Calculated properties

## gaseous Mo(NCMe)2, name: bis(acetonitrile)molybdenum
B2GP-PLYP-D3(BJ)//ωB97X-D3(BJ) results
remark: not checked against measurements
ionisation energy (vertical): 3.84 eV
IE_ad: 3.84 eV
adiabatic electron affinity (AEA): 0.44 eV
vertical electron detachment energy of the anion: 1.48 eV

## gaseous SnH3Br, name: bromotrihydridotin
B2GP-PLYP-D3(BJ)//ωB97X-D3(BJ) results
remark: not checked against measurements
ionisation energy (vertical): 10.37 eV
IE_ad: 9.98 eV
adiabatic electron affinity (AEA): 0.66 eV
vertical electron detachment energy of the anion: 2.17 eV

## gaseous TaBr, name: tantalum monobromide
PBE0-D3(BJ)//ωB97X-D3(BJ) results
remark: not checked against measurements; includes a large, rough spin-orbit shift; a ground state's spin is unsure
ionisation energy (vertical): 7.23 eV
IE_ad: 7.15 eV

## gaseous TiClI, name: chloroiodotitanium
ωB97M-V//ωB97X-D3(BJ) results
ionisation energy (vertical): 8.36 eV

## gaseous SiCl2, name: silicon dichloride
CCSD(T)//ωB97X-D3(BJ) results
ionisation energy (vertical): 10.12 eV
IE_ad: 9.63 eV
adiabatic electron affinity (AEA): 1.16 eV

## gaseous CrO2F2, name: difluorodioxochromium
B2GP-PLYP-D3(BJ)//ωB97X-D3(BJ) results
remark: not checked against measurements; the double hybrid and the other functionals disagree
ionisation energy (vertical): 14.86 eV
IE_ad: 14.87 eV
vertical EA: 1.57 eV

## gaseous SbF4, name: antimony tetrafluoride
ωB97M-V//ωB97X-D3(BJ) results
remark: not checked against measurements
ionisation energy (vertical): 11.47 eV
IE_ad: 9.97 eV
vertical EA: 3.69 eV
adiabatic electron affinity (AEA): 4.68 eV
vertical electron detachment energy of the anion: 5.37 eV

## gaseous SiCl2(C2H4), name: dichloro(ethylene)silicon
ωB97M-V//ωB97X-D3(BJ) results
remark: not checked against measurements
ionisation energy (vertical): 9.48 eV
IE_ad: 8.52 eV
adiabatic electron affinity EA_ad (anion undergoes rearrangement): 0.66 eV

## gaseous HiPr-amd, name: N,N'-diisopropylacetamidine
r2SCAN-D4//ωB97X-D3(BJ) results
remark: this method's mean absolute error is over its lab check's limit
ionisation energy (vertical): 7.68 eV

## gaseous Te(CF3), name: (trifluoromethyl)tellurium
CCSD(T)//ωB97X-D3(BJ) results
remark: not checked against measurements
ionisation energy (vertical): 9.39 eV
IE_ad: 9.22 eV
vertical EA: 2.53 eV
adiabatic electron affinity (AEA): 2.64 eV
vertical electron detachment energy of the anion: 2.74 eV

## gaseous Hdmamp, name: 1-dimethylamino-2-methyl-2-propanol
ωB97M-V//ωB97X-D3(BJ) results
ionisation energy (vertical): 8.52 eV
IE_ad: 7.44 eV

## gaseous Ir(OH)3, name: trihydroxoiridium
CCSD(T)//ωB97X-D3(BJ) results
remark: not checked against measurements
ionisation energy (vertical): 8.96 eV
IE_ad: 8.80 eV
vertical EA: 0.33 eV
adiabatic electron affinity (AEA): 1.34 eV
vertical electron detachment energy of the anion: 2.26 eV

## gaseous ZrF4(SMe2), name: (dimethyl sulfide)tetrafluorozirconium
r2SCAN-D4//ωB97X-D3(BJ) results
remark: not checked against measurements
ionisation energy (vertical): 9.86 eV
adiabatic ionisation energy (cation relaxes to weakly associated fragments): 8.80 eV
adiabatic electron affinity (AEA) with the anion as a loose complex of fragments: 0.81 eV
VDE of the anionic complex of weakly interacting fragments: 3.99 eV

## gaseous Ga(acac)2, name: bis(acetylacetonato)gallium
ωB97M-V//ωB97X-D3(BJ) results
remark: not checked against measurements
ionisation energy (vertical): 4.86 eV
IE_ad: 4.48 eV
vertical EA: 0.61 eV
adiabatic electron affinity EA_ad (anion undergoes rearrangement): 1.96 eV
vertical detachment energy of the isomerized anion: 3.78 eV

## gaseous Sn(dmamp)2, name: bis(1-dimethylamino-2-methyl-2-propoxo)tin
PBE0-D3(BJ)//ωB97X-D3(BJ) results
remark: not checked against measurements
ionisation energy (vertical): 6.92 eV
IE_ad: 6.53 eV

## gaseous Ta(SH)2, name: bis(sulfanyl)tantalum
B2GP-PLYP-D3(BJ)//ωB97X-D3(BJ) results
remark: not checked against measurements; a ground state's spin is unsure; spin-contaminated
ionisation energy (vertical): 7.37 eV
adiabatic IE with rearrangement upon ionization: 5.84 eV
vertical EA: 1.18 eV
adiabatic electron affinity (AEA): 1.32 eV

## gaseous Si(OMe)2(OiPr), name: isopropoxodimethoxosilicon
B2GP-PLYP-D3(BJ)//ωB97X-D3(BJ) results
remark: not checked against measurements
ionisation energy (vertical): 7.44 eV
IE_ad: 5.81 eV
vertical EA: 0.44 eV
adiabatic electron affinity (AEA): 1.33 eV
vertical electron detachment energy of the anion: 2.24 eV

## gaseous Ru(acac)(CO), name: (acetylacetonato)(carbonyl)ruthenium
B2GP-PLYP-D3(BJ)//ωB97X-D3(BJ) results
remark: not checked against measurements
ionisation energy (vertical): 7.64 eV
IE_ad: 7.22 eV
vertical EA: 1.05 eV

## gaseous IrF(CO), name: carbonylfluoroiridium
ωB97M-V//ωB97X-D3(BJ) results
remark: not checked against measurements
ionisation energy (vertical): 10.08 eV
IE_ad: 9.61 eV
vertical EA: 2.80 eV
adiabatic electron affinity (AEA): 2.95 eV
vertical electron detachment energy of the anion: 3.13 eV

## gaseous ZrCpMe2, name: (cyclopentadienyl)dimethylzirconium
ωB97M-V//ωB97X-D3(BJ) results
remark: not checked against measurements
ionisation energy (vertical): 6.16 eV
IE_ad: 5.93 eV
vertical EA: 0.16 eV

## gaseous GaH(NH3), name: amminehydridogallium
ωB97M-V//ωB97X-D3(BJ) results
remark: not checked against measurements
ionisation energy (vertical): 7.34 eV
IE_ad: 7.02 eV

## gaseous GeS2, name: germanium disulfide
r2SCAN-D4//ωB97X-D3(BJ) results
remark: this method's mean absolute error is over its lab check's limit
ionisation energy (vertical): 9.86 eV

## gaseous TeCl(NH2), name: amidochlorotellurium
r2SCAN-D4//ωB97X-D3(BJ) results
remark: not checked against measurements
ionisation energy (vertical): 8.40 eV
IE_ad: 8.21 eV
vertical EA: 0.20 eV
adiabatic electron affinity (AEA): 1.60 eV
vertical electron detachment energy of the anion: 2.83 eV

## gaseous Si(vinyl)F2, name: difluoro(vinyl)silicon
B2GP-PLYP-D3(BJ)//ωB97X-D3(BJ) results
remark: not checked against measurements
ionisation energy (vertical): 8.75 eV
IE_ad: 7.41 eV
vertical EA: 0.99 eV
adiabatic electron affinity (AEA): 1.68 eV
vertical electron detachment energy of the anion: 2.37 eV